Calculated properties

## CaAs2O6 in Pbcn, #60
HSE06 results
theoretical bandgap: 5.29 eV

## NaSbO2(OH)2 in C2/c
HSE06 results
theoretical bandgap: 4.92 eV

## Sb2O5 (antimonic oxide) in Pccn, #56
HSE06 results
theoretical bandgap: 2.71 eV
experiment: Sb2O5 (phase not stated): band gap 3.0 eV (anodic passive film on the metal)

## Al3TeSeS in P1, #1
HSEsol results
theoretical bandgap: 2.06 eV

## Ca3NaGeSe3 in P-42m, #111
HSE06 results
theoretical bandgap: 0.09 eV

## K6Si2H5S4F in P21, #4
HSE06 results
theoretical bandgap: 4.42 eV

## Al8GaIn8Cu15S32 in P-4, #81
r2SCANh results
theoretical bandgap: 1.30 eV

## barium molybdenum oxide Ba2MoO5 in Pnma, #62
HSE06 results
theoretical bandgap: 3.49 eV

## Cd2SiSeF6 in I-42d, #122
r2SCAN results
theoretical bandgap: 3.22 eV

## Nb3TeBrCl6 in P3m1, #156
G0W0 with spin-orbit coupling results
theoretical bandgap: 1.67 eV

## AlP in Fd-3
DD-RSH-CAM results
theoretical bandgap: 3.22 eV
experiment: AlP (F-43m): band gap 2.45 eV (300 K)

## magnesium cadmium indium sulfide Mg3CdIn8S16 in P2/m, #10
HSE06 results
theoretical bandgap: 1.65 eV

## barium niobium oxide BaNb2O4 in Cmm2, #35
HSE06 with spin-orbit coupling results
theoretical bandgap: 1.35 eV

## Cd4BeS5 in I-4
r2SCAN results
theoretical bandgap: 2.04 eV

## GeTa2O6 in P1, #1
r2SCANh results
theoretical bandgap: 3.15 eV

## CsBH4 (cesium tetrahydridoborate) in F-43m, #216
r2SCAN+rVV10 results
theoretical bandgap: 5.92 eV

## tantalum iridium aluminum antimonide Ta3Ir4Al2Sb3 in Fmm2, #42
r2SCAN+rVV10 results
theoretical bandgap: 0.80 eV

## strontium bismuth tin oxide Sr5Bi2SnO12 in P21/c, #14
HSE06 results
theoretical bandgap: 2.40 eV

## Ti3TaC3Sb2 in P21/m
r2SCAN results
theoretical bandgap: 0.00 eV

## Mg3(SO4)2(SeO4) in Cmcm
HSE06 results
theoretical bandgap: 6.25 eV

## half-Heusler TiFeTe
HSE06 results
theoretical bandgap: 2.03 eV

## barium nickel oxide BaNi4O8 in R-3m, #166
r2SCAN+U results
theoretical bandgap: 0.47 eV

## SrLaAlTiO6 in P4bm
HSE06 results
theoretical bandgap: 3.42 eV

## copper titanium sulfide Cu4TiS4 in I-42m, #121
r2SCAN+rVV10 results
theoretical bandgap: 1.58 eV